compound  case  method  remark  overall energy of reaction per atom etched [eV]
bare amorphous HfO2  reaction Hf* + 4 HCOOH(g) → Hf vacancy holding 4 H + Hf(HCOO)4(g) at a top Hf atom (originally bonded to 5 O), 1.19 nm² cell  ωB97M-V//r²SCAN+rVV10  r2SCAN+rVV10 missed its lab check on which materials etch; one patch of a glass that a learned potential made  -3.23
amorphous-phase AlF3  reaction Al* + 3 F* + 2 H2(g) → Al vacancy + AlH2F(g) + 2 HF(g) at a top Al atom (originally bonded to 5 F), 1.39 nm² cell  r²SCAN+rVV10  this method missed its lab check on which materials etch; one site of one small amorphous model  7.86